Calculations on Ti2Mo2CN (Imm2, No. 44) with r2SCAN meta-GGA yield a mean atomic volume of 12.5 Å³ per atom.

Calculations on CrWSb4 (I422, No. 97) with DFT (PBEsol) yield a mean atomic volume of 20.1 Å³ per atom.

Calculations on ε1-copper germanide (Pmmn, No. 59) (-1.5% biaxial strain in the (001) plane) with r2SCAN+SOC yield a mean atomic volume of 12.2 Å³ per atom.

With r2SCAN meta-GGA, we obtain for Ag2ZnZrTe4 (I-4, No. 82) a mean atomic volume of 32.3 Å³ per atom.

With DFT (PBEsol), we obtain for ordered Rb0.5Cs0.25K0.25AgS (C2/m, No. 12) (-1% biaxial strain in the (100) plane) a mean atomic volume of 26.0 Å³ per atom.

Calculations on Zr2AuCu (Cmmm, No. 65) with PET-OMat-S (machine-learned potential) yield a mean atomic volume of 18.7 Å³ per atom.

Calculations on ZrIrCoAl (F-43m, No. 216) (+2.4% biaxial strain in the (001) plane) with DFT (PBEsol) yield a mean atomic volume of 15.0 Å³ per atom.

With BEEF-vdW, we obtain for LiSe8 (C2/m, No. 12) a mean atomic volume of 27.7 Å³ per atom.